First-principles data

crystal	system	theory	remark	result	expt.
hydroxylated m-ZrO$_2$($\bar{1}$11) surface (4.5 bridging OH/nm²)	reaction O-H* + Ru(EtCp)2 → O-Ru(EtCp)* + EtCpH (Ru(EtCp)2 = bis(ethylcyclopentadienyl)ruthenium) at a full inhibitor layer of butanal (bound by butanal + H* → C4H9O*; 3.0 per nm²), 1.33 nm² periodic slab, gas held at 10 Pa	transition-state theory on ωB97M-V//r²SCAN+rVV10	not checked against measurements; from a constrained structure, not a true saddle; with estimated vibrations	log10 of the rate constant from the adsorbed state in s⁻¹ at 250 °C -28.3	-
low-density a-InGaZnO$_4$ model with ρ = 5.24 g·cm⁻³	Ga atom (neighbours O at 1.78, 1.84, 1.87 and 1.90 Å; nearest metal In at 2.98 Å; 2.31 Å from the defect) at interstitial H (charge +1; as a hydroxyl; nearest metals Ga at 2.3 Å, Zn at 2.6 Å, Zn at 2.8 Å, Ga at 3.3 Å and In at 3.5 Å)	LAK on r²SCAN geometries	such values missed their lab check; a learned potential made the glass	nuclear quadrupole coupling constant C_Q of ⁷¹Ga 19.4 MHz; quadrupolar asymmetry 0.52	-
clean Si(001)-(2×1) with a single substitutional As in the top layer, at the nearest equivalent site not directly bonded to the reaction site	reaction Si2H6(g) → Si2H5* + H* (dissociative adsorption) at the two atoms of one dimer (bare Si and bare Si), 2.36 nm² slab cell	r²SCAN+rVV10	-	transition-state interatomic distance of the Si–Si bond made in the reaction 2.96 Å; transition-state interatomic distance of the H–Si bond made in the reaction 1.62 Å; R(Si-H) in the transition-state geometry, bond broken 1.69 Å; lower bound on ν‡ (imaginary mode, absolute value) 145 cm⁻¹	-
a-InGaZnO (In:Ga:Zn = 5:1:3)	O atom (neighbours Ga at 1.95 Å (which has 4 O), In at 2.10 Å (6 O), In at 2.12 Å (6 O); 3.27 Å from the defect) at an O vacancy (charge 0; the missing O was bonded to 1 Ga and 2 Zn; nearest metals Ga at 1.6 Å, Zn at 1.7 Å, Zn at 1.7 Å, Zn at 3.0 Å and Zn at 3.2 Å)	r²SCAN ΔSCF	not checked against measurements; a learned potential made the glass	ΔE$_B$(O 1s) with respect to the pristine-film O average -0.14 eV	-
rutile nickel fluoride	-	r²SCAN+rVV10//rev-vdW-DF2	open d shells are described poorly without a U; only collinear orders in a small cell were searched	total magnetization per formula unit 0.00 μ_B; largest local moment 1.74 μ_B	ordered moment = 2 μB (rutile, for Ni)
amorphous Ta$_2$N	non-spin-polarized	RPBE on rescaled r²SCAN cells	not checked against measurements; a learned potential made the glass	density 14.44 g/cm^3	-
InGaZnO4 (R3m) with Be on 11.1% of the Zn sites (1.4×10²¹ cm⁻³)	crystal with Ga and Zn in separate layers, periodic array of neutral dopants, at the undoped r2SCAN lattice, no spin-orbit coupling	HSE06 on r²SCAN geometries	not checked against measurements	VBM energy of the doped crystal relative to the pristine VBM, after alignment at the host cores -0.042 eV; band-unfolding weight of the VBM state 82 %; proportion of the VBM wavefunction residing on Be 0.1 %; doping-induced conduction band edge shift (aligned at the host cores) 0.009 eV; CBM spectral weight 100 %; Be share of the CB edge 0.6 %	-
Mo(110) (clean surface)	Si atom (bonded to 3 H and N, and to 3 Mo of the surface) of intact adsorbed SiH3(NiPr2), surface coverage 0.89 nm⁻²	RPBE ΔSCF on r²SCAN+rVV10 geometries	not checked against measurements; at best metastable, as a reacted form is lower	Si 2p3/2 binding energy plus the adsorbate-free surface's work function, minus the 2p3/2 binding energy of Si bonded to 3 H and N in gaseous SiH$_3$(NiPr$_2$) -1.51 eV	-
a-InGaZnO (In:Ga:Zn = 5:1:6)	Zn atom (bonded to 5 O; to 4 O without the defect; 3.94 Å from the defect) at interstitial H (charge -1; as a hydroxyl; nearest metals Zn at 2.4 Å, Zn at 2.5 Å, In at 2.5 Å, Zn at 2.5 Å and In at 2.9 Å)	r²SCAN	not checked against measurements; a learned potential made the glass; metals trap two of the electrons, and in HSE06 such forms are almost never as stable as charge +1; includes a lasting rearrangement of the glass; without the cell's charged background, about 0.2 eV higher per unit of positive charge; with the core hole its sign may differ	Zn 1s binding energy shift without final-state effects, relative to the Zn average in the defect-free film -0.10 eV; initial-state chemical shift of the Zn 1s XPS binding energy from the same atom's defect-free value -0.33 eV	-
bare Ru(0001) slab	reaction [C5H7O2]* + Ru(tmm)(CO)3 → [C5H7O2]Ru(tmm)(CO)2* + CO (Ru(tmm)(CO)3 = tricarbonyl(trimethylenemethane)ruthenium) at a full inhibitor layer of acetylacetone (enol) (bound by Hacac → C5H7O2* + ½ H2; 2.5 per nm²), less one molecule per cell,, lateral cell area: 1.57 nm²	rev-vdW-DF2//r²SCAN+rVV10	not checked against measurements; other bonds change too	ΔE$_r$ for forming the adsorbed products from the non-interacting reactants -0.42 eV; reaction energy from the separated reactants to the separated products 0.10 eV	-
Si(111), each top Si atom capped by one H, after adsorption of 1.7 HCl nm⁻²	removal of one surface atom as SiCl2(g), lateral cell area of 1.15 nm²	RPBE//r²SCAN+rVV10	not checked against measurements; a rebuilt layer, which a real surface needn't reach; an upper bound	removal energy at the easiest site found, with any ligands taken from the surface 3.69 eV	-
a-InGaZnO (In:Ga:Zn = 1:3:6)	O atom (neighbours Zn at 1.91 Å (which has 4 O), Zn at 1.92 Å (4 O), Zn at 2.02 Å (4 O), Zn at 2.16 Å (4 O); 2.51 Å from the defect) at an O vacancy holding two H (charge 0; as two H on metals; the missing O was bonded to 1 Ga and 3 Zn; nearest metals Ga at 1.9 Å, Zn at 2.0 Å, Zn at 2.0 Å, Zn at 2.3 Å and Ga at 3.4 Å)	r²SCAN	such values missed their lab check; a learned potential made the glass; the sign means little, as η is near 1	¹⁷O quadrupolar coupling constant C_Q -2.48 MHz; quadrupolar asymmetry 0.95	-
zero-bias junction of w-GaN(0001) with O-terminated IrO$_2$(101) on both sides	thickness: 8 cation planes, electrodes: IrO$_2$ (rutile) strained to the film, domain state: single	r²SCAN+rVV10	not checked against measurements	principal strain ε$_{min}$ of the electrode constrained to the film lattice (negative if compressive) -5.6 %; algebraically larger principal strain of the electrode made commensurate with the film (compression negative) 0.1 %	-
Ni substituting for Ti at the (011) twin boundary in C54 TiSi$_2$	areal solute density 0.88 atoms/nm², lattice parameters ordered a < b < c	LAK + Landauer transport	the same calculation in r2SCAN missed its lab check on pure metals' clean boundaries; may not be converged	solute-induced increase in specific grain boundary resistance 0.427 fΩ m²; resistance-area product 1.24 fΩ m²; average probability of electron reflection 43.3 %; Landauer conductance per unit area 0.3490 ×10¹⁵ S/m²	-
gaseous VOF⁻	quartet, anion of: fluorooxovanadium	r²SCAN-D4//ωB97X-D3(BJ)	the doublet is spin-contaminated, so the true gap may differ much	doublet–quartet electronic energy gap (E$_D$ − E$_Q$) 0.46 eV	-
amorphous Ga$_2$O$_3$	Ga atom (neighbours O at 1.87, 1.88 and 1.97 Å; H at 1.57 Å; nearest metal Ga at 3.07 Å; 1.57 Å from the defect) at interstitial H (charge -1; as H on metal; nearest metals Ga at 1.6 Å, Ga at 2.2 Å, Ga at 2.5 Å, Ga at 2.6 Å and Ga at 3.2 Å)	r²SCAN ΔSCF	not checked against measurements; a learned potential made the glass; usually not the lowest form at this charge; includes a lasting rearrangement of the glass; without the cell's charged background, about 0.2 eV higher per unit of positive charge	ΔE$_B$(Ga 2p) with respect to the pristine-film Ga average 0.12 eV	-